{"formula": "O at the Rh(111)/TiN(001) coincidence interface", "case": "lowest-energy site, one solute atom per 1.00 nm², 16:11 surface unit cell match, twist angle 4.3°, TiN strain 2.4% and -0.8%", "xc": "r²SCAN", "remark": "an idealized interface, with no sites tried inside the TiN", "shortest O-Ti distance from the solute [angstrom]": 1.95, "shortest O-Rh distance from the solute [angstrom]": 2.00, "shortest O-N distance from the solute [angstrom]": 2.39, "Bader charge of solute O [e]": -1.04, "O solute Voronoi volume [Å^3]": 11.8}
{"formula": "rhodium thermal ALD on Rh(211), metal precursor dicarbonyl(cyclopentadienyl)rhodium(I), co-reactant HCOOH", "case": "doses: 10 Pa for 2 s then 100 Pa for 10 s, with 5 s purges", "xc": "a mean-field microkinetic model on rev-vdW-DF2 (worse than guessing on published processes)", "remark": "this model missed its lab check; every site acts as a step edge in the model; the precursor already loosens a ligand as it lands; the model has no sink for the precursor's carbon, so any that stays limits growth; self-limited growth; the cycles swing, perhaps falsely, and their mean is taken", "net growth per cycle of rhodium at a deposition temperature of 400 °C [atoms/nm²]": 1.8}
{"formula": "a 6-atom Cu cluster on bare NiAl(110)", "case": "lowest form found, unreacted with the surface", "xc": "r2SCAN+rVV10", "remark": "this method missed its lab check", "cluster binding energy per atom vs. separated adatoms on the surface (positive = bound) [eV]": 0.24, "dissociation energy for loss of one atom as an isolated adatom [eV]": 0.45, "formation energy per atom with respect to bulk metal [eV]": 0.43, "binding energy per atom relative to free atoms (positive = bound) [eV]": 3.70, "fragmentation energy, N → 4 + 2 atoms, both fragments adsorbed [eV]": 0.72, "fragmentation energy, N → 3 + 3 atoms, both fragments adsorbed [eV]": 0.80}
{"formula": "the reaction Mo((CH3)3CN)2(N(CH3)2)(NH2)* + H* → Mo((CH3)3CN)2(NH2)* + HN(CH3)2* on Mo/N-terminated β-Mo2N(001)", "xc": "rev-vdW-DF2", "remark": "this method missed its lab check; the program warned about an electronic state; the saddle is only one stage's, and another may be higher; DFT didn't follow the whole path", "activation energy relative to the separately adsorbed reactants [eV]": 1.65}
{"formula": "the gas-phase dissociative electron attachment e⁻ + TiOI → TiI + O⁻", "xc": "r2SCAN-D4//ωB97X-D3(BJ)", "remark": "not checked against measurements", "thermodynamic threshold energy at 0 K [eV]": 5.63}
{"formula": "FE Hf₀.₅Zr₀.₅O₂(111) (Pca2_1) between (111)-oriented iridium plates with no voltage across them", "case": "tFE = 8 cation layers, ordered alloy, Ir (FCC) strained to match the FE, single domain, abrupt metal/FE interfaces, P = 0 for cubic fluorite", "xc": "TASK on r2SCAN+rVV10 geometries", "remark": "the same calculation in r2SCAN+rVV10 missed its lab check; includes any change in the interface's bonding", "change in electron barrier height on polarisation reversal (pointing away from the electrode minus towards it) [eV]": -0.14}
{"formula": "gaseous SnMe3I", "case": "name: iodotrimethyltin", "xc": "r2SCAN-D4//ωB97X-D3(BJ)", "remark": "not checked against measurements", "vertical IE [eV]": 8.65, "IP_ad [eV]": 8.52, "EA (adiabatic) [eV]": 0.66}
{"formula": "Hf–O bond cleavage in Hf(OH)₃-OHf(OH)₃ (a cluster model of HfO₂) by HF₂⁻ in aqueous solution", "case": "1 further explicit water, etchant at 1 mol/L, a path on which the metal first binds the new group", "xc": "PBE0-D3(BJ)/SMD//B3LYP-D4", "remark": "this method missed its lab check; the metal has fewer neighbors than in many solids, so may react far more easily than its film; the metal may hold too few waters; with so few waters the separated reactants lie too high, so the etchant seems too reactive; ωB97M-V's barriers on metals are below measured ones; forms with a further bridge, which can be much lower, were left out", "Δ‡G at 25 °C (greatest increase from the reactants or any preceding local minimum) [kJ/mol]": 54.7, "base-10 logarithm of the per-bond Eyring rate in s⁻¹ at 25 °C and an etchant concentration of 1 mol L⁻¹": 3.2}
{"formula": "body-centered cubic W", "case": "Sc at a substitutional site (ScW)", "xc": "PBEsol", "remark": "this method missed its lab check", "isotropic elastic dipole (positive for lattice expansion) [eV]": 4.1}
{"formula": "oxygen at the Σ7 twist grain boundary on the (0001) plane of hcp ruthenium", "case": "solute coverage 0.75 atoms/nm²", "xc": "PBEsol", "remark": "the same calculation in r2SCAN missed its lab check", "ΔE_seg of the lowest-energy segregation site vs. the most stable bulk Ru site (negative = favourable) [eV]": -1.31}
{"formula": "Bi_i in a-SiCN:H ([H] = 39 at.%)", "case": "charge state +3, EF at midgap, averaged over the lowest-energy site of each cell", "xc": "r2SCAN+rVV10 on r2SCAN geometries", "remark": "not checked against measurements; the glass is a bond-switching model; the glass settled further in some cells", "insertion energy relative to bulk Bi [eV]": 6.69, "solution energy relative to an isolated Bi atom [eV]": 4.14}
{"formula": "amorphous InGaZnO4 (cooled at 3 K/ps)", "case": "Ga atom (neighbours O at 1.81, 1.81 and 1.87 Å; nearest metal Zn at 2.82 Å; 1.55 Å from the defect) with the most spin in its sphere at an O vacancy (charge +1; the missing O was bonded to 2 In, 1 Ga and 1 Zn; nearest metals Ga at 1.5 Å, Zn at 2.0 Å, In at 2.1 Å, In at 2.6 Å and Zn at 3.3 Å)", "xc": "LAK on r2SCAN geometries", "remark": "a learned potential made the glass; this form is never the stable one in HSE06", "integrated s spin density within the atom's PAW sphere [electrons]": 0.059, "on-site p spin magnetisation within the PAW radius [electrons]": 0.080, "d contribution to the atomic spin moment inside the PAW sphere [electrons]": 0.010}
{"formula": "N₂H₄ on the α-cristobalite SiO₂(101) facet with 4.9 Si–CH₃ moieties per nm²", "case": "coverage 0.61 × 10¹⁴ cm⁻², molecular state", "xc": "r2SCAN+rVV10", "remark": "not checked against measurements", "Ead (negative values indicate attraction to the surface) [eV]": -0.41}
{"formula": "Gd-doped anatase TiO₂ with 2 Gd substituting for Ti and 1 oxygen vacancy per 12 formula units", "case": "lowest-energy configuration found, zero stress, space group P1", "xc": "r2SCAN+rVV10", "remark": "not checked against measurements; the anatase cell is partly reconstructed; 4f levels left out", "fractional contribution of oxygen to the valence band edge": 0.93, "proportion of the conduction band edge derived from titanium states": 0.90, "proportion of the conduction band edge derived from oxygen states": 0.09}
{"formula": "I⁻ production by DEA to gas-phase CCl₃I with CCl₃ as the neutral fragment", "xc": "PBE0-D3(BJ)//ωB97X-D3(BJ)", "remark": "not checked against measurements", "thermodynamic threshold energy at 0 K [eV]": -1.46}
{"formula": "F on O's site in free-standing monolayer SnO", "xc": "rev-vdW-DF2", "remark": "such values missed their lab check", "E(-/2-) - E_VBM [eV]": 3.69, "E_CBM - E(-/2-) [eV]": -0.65, "(-1/-2) transition level referenced to vacuum [eV]": -1.89}
{"formula": "short-circuited Mo(110)/Pca2_1-Hf₀.₅Zr₀.₅O₂(001)/Mo(110) heterostructure", "case": "8 cation planes thick, ordered alloy, bcc Mo strained to fit the film, abrupt single-domain model, polarization counted from cubic fluorite, with W in place of all the outermost cations and 1 O added for each outermost cation at its top interface, polarized away from the top interface", "xc": "r2SCAN+rVV10", "remark": "not checked against measurements; the film became distorted at an interface", "ratio of the out-of-plane polarization in the middle of the film to that of the bulk [%]": 83}
{"formula": "gaseous N2H⁻", "case": "singlet, in loosely held pieces, anion of: diazenyl radical", "xc": "ωB97X-D3(BJ)", "R_N–N [angstrom]": 1.090, "H-N-N angle [degrees]": 81}
{"formula": "clean (110) facet of Mo", "case": "reaction OctSH → C8H17S* + H* (by C-H scission; OctSH = 1-octanethiol), 1.54 nm² supercell", "xc": "optB88-vdW//r2SCAN+rVV10", "remark": "r2SCAN+rVV10 missed its lab check on barriers", "activation energy from the adsorbed state [eV]": 0.87, "apparent barrier (transition state vs. separated reactants) [eV]": -1.45}
{"formula": "amorphous In-Zn oxide (In:Zn = 1:1)", "case": "H atom (neighbours Zn at 1.63 Å (which has 3 O), Zn at 1.76 Å (3 O); nearest O at 2.66 and 2.71 Å) at an O vacancy holding one H (charge +1; as H on metal; the missing O was bonded to 1 In and 3 Zn; nearest metals Zn at 1.9 Å, Zn at 2.0 Å, Zn at 2.1 Å, Zn at 2.7 Å and In at 3.0 Å)", "xc": "r²SCAN", "remark": "such values missed their lab check, which had only other elements; a learned potential made the glass; includes a lasting rearrangement of the glass", "C_Q(²H) [MHz]": 0.071, "electric-field-gradient (EFG) asymmetry η": 0.23}
{"formula": "gas-phase dissociative ionization e⁻ + ZnMe(O2CH) → ZnMe⁺ + O2CH + 2 e⁻", "xc": "ωB97M-V//ωB97X-D3(BJ)", "remark": "not checked against measurements", "thermodynamic threshold energy at 0 K [eV]": 11.93}
{"formula": "EI fragmentation SnCl₄(OH₂) + e⁻ → [H₂O]⁺ + SnCl₄ + 2e⁻ (gas phase)", "xc": "ωB97M-V//ωB97X-D3(BJ)", "remark": "not checked against measurements", "thermodynamic threshold energy at 0 K [eV]": 12.76}
{"formula": "β-Si₃N₄(0001) surface with 6.0 NH₂ groups and 6.0 NH groups per nm²", "case": "etch step (*N)2(*NH)Si(OH) + H2O(g) → (*N)2Si(OH)2···*NH2 (H2O adding across the Si-N back bond (to *NH)), 1.50 nm² surface cell", "xc": "HSE06-D3(BJ)//r2SCAN+rVV10", "calculated gap between the highest occupied and lowest unoccupied levels of the thin slab before reaction, including surface states [eV]": 4.39, "E_HOMO (slab, before reaction, vs. vacuum) [eV]": -5.08, "lowest unoccupied level of the slab relative to the vacuum level before reaction [eV]": -0.69, "calculated Eg of the thin slab at the TS, surface states included [eV]": 4.48, "calculated thin-slab band gap including surface states with the products adsorbed [eV]": 4.31}
{"formula": "gallium zinc oxide (amorphous, 1 Ga per 5 Zn)", "case": "O atom (bonded to 4 Zn; to 3 Zn without the defect; 2.79 Å from the defect) at an O vacancy holding two H (charge 0; as two H on metals; the missing O was bonded to 2 Ga and 1 Zn; nearest metals Ga at 1.7 Å, Zn at 1.9 Å, Ga at 2.9 Å, Zn at 3.4 Å and Zn at 3.6 Å)", "xc": "LAK on r2SCAN geometries", "remark": "such values missed their lab check; a learned potential made the glass; includes a lasting rearrangement of the glass", "¹⁷O quadrupolar coupling constant C_Q [MHz]": 2.65}
{"formula": "the gas-phase dissociative electron attachment e⁻ + Zr(NMe2)2 → Zr(NMe2) + NMe2⁻", "xc": "PBE0-D3(BJ)//ωB97X-D3(BJ)", "remark": "not checked against measurements; a ground state's spin is unsure", "thermodynamic threshold energy at 0 K [eV]": 3.47}
{"formula": "elementary reaction Ru(CH₃CH(CH₂)CH₃)F₄* → RuF₄* + CH₃CH(CH₂)CH₃* on the Al termination of RuAl(100)", "xc": "harmonic transition-state theory on RPBE//rev-vdW-DF2", "remark": "only an estimate, as no saddle converged", "log10 k_fwd (s⁻¹) at 200 °C": -4.1, "log10 k_fwd (s⁻¹) at 300 °C": -0.9, "log10 k_fwd (s⁻¹) at 400 °C": 1.4, "log₁₀(k_−1/s⁻¹), reverse step, per site with θ = 1 for each reacting adsorbate, T = 300 °C": -3.2}
{"formula": "gaseous TaF2⁺", "case": "triplet, cation of: tantalum difluoride", "xc": "ωB97X-D3(BJ)", "distance from central Ta to ligand F [angstrom]": 1.809, "∠F–Ta–F [deg]": 125}
{"formula": "4H-SiC", "sg": "P63mc", "case": "B on C's site next to B on C's site, 4H polytype, charge +1, spin 1/2, on the quasi-cubic site of C and the quasi-cubic site of C, about C1 symmetry, nucleus: B with 4 Si at 1.94 to 2.12 Å, part of the defect, 2.68 Å from the atom with the most spin", "xc": "HSE06", "remark": "probably depends on the cell's size; in a test radical the isotropic part was over 25% off the all-electron value", "principal ¹¹B hyperfine coupling constant of smallest magnitude [MHz]": 0.07, "intermediate-magnitude principal value of the ¹¹B hyperfine tensor [MHz]": -2.63, "¹¹B principal hyperfine component Azz (largest in magnitude) [MHz]": 22.9, "core-polarization correction to the ¹¹B Fermi-contact hyperfine coupling [MHz]": -8.56}
{"formula": "interstitial H near the interface of Si3N4 on the polar faces of Al0.25Ga0.75N", "case": "5.4 Å into the amorphous Si3N4 from interface 2, the N face, (000-1), of Al0.25Ga0.75N against Si3N4, bonded to 1 N at charge +1, bonded to 1 Si at charge -1", "xc": "HSE06", "remark": "one site in one model; not converged with the cell's size; this method missed its lab check; includes rebonding", "mass-weighted distortion ΔQ (+1/-1) [amu^½ Å]": 10.5}
{"formula": "AlPt", "sg": "P2₁3", "case": "substrate-free layer, 1.46 nm thick, parallel to the (100) plane, 12 atomic planes, top and bottom Al/Pt-terminated and truncated 0.92 Å above the next Al/Pt plane", "xc": "PBEsol on rescaled r2SCAN geometries", "Fermi-level DOS per atom [states/(eV atom)]": 0.189}
{"formula": "amorphous MoO₃ with an OH density of 4.1 nm⁻², as a model of native Mo oxide", "case": "reaction aniline → NHPh* + H* (by N-H scission), 1.46 nm² supercell", "xc": "HSE06-D3(BJ)//r2SCAN+rVV10", "remark": "not checked against measurements; its electronic state is in doubt; one patch of a glass that a learned potential made", "reaction energy from the separated reactants to the adsorbed products [eV]": -0.54}
{"formula": "LuIrSi", "sg": "Pnma", "case": "r2SCAN structure, axes b < a < c", "xc": "PBEsol + Boltzmann transport with a constant relaxation time", "remark": "the same calculation in r2SCAN missed its lab check on Hall coefficients for a constant mean free path; the mean Hall coefficient's sign depends on the scattering that is assumed", "normal Hall coefficient at 295 K (low field along a, negative for n-type conduction) [×10⁻¹⁰ m³/C]": 3.59, "normal Hall coefficient at 295 K (low field along b, negative for n-type conduction) [×10⁻¹⁰ m³/C]": 1.03, "ordinary Hall coefficient R0 in the low-field limit (T = 295 K, H ∥ c, negative for electrons) [×10⁻¹⁰ m³/C]": -3.31, "direction-averaged ordinary low-field Hall coefficient RH at 295 K (negative for electrons) [×10⁻¹⁰ m³/C]": 0.437}